Computed values

We ran rev-vdW-DF2 on the reaction CH3C(CH2)CH2* → tmm* + H* on Ru(10-11) (tmm: trimethylenemethane) and found that its carbon-hydrogen distance in the activated complex (bond being broken) is 1.49 Å, its imaginary frequency of the transition state (magnitude, rigid slab) is 855 1/cm, its transition-state net Bader charge of the adsorbate is -0.46 e and its ZPVE correction to the forward barrier height is -0.09 eV.